Simulation summary

double perovskite Cs2NaErCl6 / r2SCAN (remark: doubtful: the cells may be in different spin or electronic states, so their differences needn't come from the stated change) / density of states within about 0.4 eV of the Fermi energy 0.422 states/eV per atom
Cu9Zn2Ge (space group P4/mmm), neutral Ge-on-Cu antisite (site 3 of 4), 48-atom cell / PBEsol / density of states within about 0.4 eV of the Fermi energy 0.282 states/eV per atom
Sc3ZnO (space group Pm-3m, No. 221) / r2SCAN / density of states within about 0.4 eV of the Fermi energy 0.437 states/eV per atom
ZrCoSi (space group P21/m), Al substituting for Si (next to 3 Co and 6 Zr), 1 in 12 / PBEsol (remark: doubtful: the average over energy may be far from the value at the Fermi level itself, and can even change the other way) / density of states within about 0.4 eV of the Fermi energy 0.734 states/eV per atom
Ca5As3 (space group P63/mcm, No. 193), Na_Ca (14-fold site), site fraction 1/20 / PBEsol / density of states within about 0.4 eV of the Fermi energy 0.262 states/eV per atom
Fe5Ni6Ga (space group C2/m, No. 12) / r2SCAN / density of states within about 0.4 eV of the Fermi energy 0.589 states/eV per atom / spin polarization near the Fermi level -49.89 % / maximum local spin moment 3.050 Bohr magnetons
Nb3B2 (space group P4/mbm, No. 127), Zn_Nb (12-fold site), site fraction 1/18 / HSEsol / density of states within about 0.4 eV of the Fermi energy 0.251 states/eV per atom
Ti10Al3Sb3 (space group P-62m, No. 189), Ar_i^0, 32 atoms per supercell / v2-sregTM / density of states within about 0.4 eV of the Fermi energy 0.764 states/eV per atom
ZrV4IrGa2 (space group I4/mmm, No. 139) / r²SCAN+rVV10 / density of states within about 0.4 eV of the Fermi energy 0.993 states/eV per atom
MgScZr2 (space group Pmm2), neutral Zr vacancy (next to 2 Mg, 4 Sc and 6 Zr), 32-atom cell / MVS / density of states within about 0.4 eV of the Fermi energy 0.993 states/eV per atom
Nb6MoRu (space group Pm-3, No. 200) / LDA / density of states within about 0.4 eV of the Fermi energy 1.012 states/eV per atom
Lu2Cu2Co2As3P (space group C2) / r2SCAN / density of states within about 0.4 eV of the Fermi energy 0.389 states/eV per atom
MoIr4Cu3Al4 (space group C2), neutral Al vacancy (next to 5 Al, 5 Cu and 2 Ir), 36-atom cell / r2SCAN / density of states within about 0.4 eV of the Fermi energy 0.495 states/eV per atom
Sr3Ta4O12 (space group Im-3, No. 204), Ca_Sr, site fraction 1/6 / HSE06 / density of states within about 0.4 eV of the Fermi energy 0.142 states/eV per atom
CaCuO2 (space group Cmcm, No. 63), V_Cu^0, 32 atoms per supercell / HISS / density of states within about 0.4 eV of the Fermi energy 0.094 states/eV per atom
V2MoAu (space group P4/mmm, No. 123) / rev-vdW-DF2 / density of states within about 0.4 eV of the Fermi energy 1.116 states/eV per atom